Calculated properties

Calculations on rhombohedral ScLa3Sr3Te8 (space group R-3m) with HSE yield a calculated band gap Eg of 0.00 eV.